Simulation summary

Crystal & Space group & System & Functional & Remark & Result \\
\hline
BeCdP4Si2 & I-4 & - & mBJ & - & mh* (harmonic average over directions) 0.392 m_0 \\
As3KMg4 & R-3m & - & mTASK & - & mh* (harmonic average over directions) 0.496 m_0 \\
KBaAs & P63/mmc & - & r²SCAN & - & mh* (harmonic average over directions) 0.244 m_0 \\
Mg2Se4TeZn3 & R3m & - & r²SCAN & - & mh* (harmonic average over directions) 0.468 m_0 \\
GaB2N2P & I-4m2 & - & PBEsol & - & mh* (harmonic average over directions) 0.329 m_0; shear modulus (VRH average) 164.6 GPa; isotropic Young's modulus in the Voigt–Reuss–Hill (VRH) scheme 393.1 GPa; single-crystal elastic constant C11 450.6 GPa; single-crystal elastic constant C12 38.27 GPa \\
BaIS & Immm & - & MVS & doubtful & mh* (harmonic average over directions) 3.996 m_0 \\
AlInO3 & R3c & - & r²SCAN & - & mh* (harmonic average over directions) 2.735 m_0; shear modulus (VRH average) 109.4 GPa; isotropic Young's modulus in the Voigt–Reuss–Hill (VRH) scheme 275.5 GPa; single-crystal elastic constant C11 402.0 GPa; single-crystal elastic constant C12 163.7 GPa \\
KLiS & P4/nmm & on the lattice of RbLiS & GLLB-SC & doubtful & mh* (harmonic average over directions) 1.469 m_0 \\
AsLaMnO6 & P312 & - & r²SCAN & - & mh* (harmonic average over directions) 2.354 m_0; highest spin moment of any atom 2.617 Bohr magnetons \\
BeS3Zn2 & Imm2 & - & PBEsol & - & mh* (harmonic average over directions) 0.454 m_0; shear modulus (VRH average) 42.54 GPa; isotropic Young's modulus in the Voigt–Reuss–Hill (VRH) scheme 109.2 GPa; Hill-averaged Poisson ratio 0.284; longitudinal sound speed in the polycrystalline material 6.125 km/s \\
AlNbO6Sr2 & I4/m & - & MS1 & doubtful & mh* (harmonic average over directions) 1.166 m_0 \\
MoS4Sn & I-4 & - & r²SCAN & doubtful: the gap is so narrow that the bands may be inverted & mh* (harmonic average over directions) 0.293 m_0 \\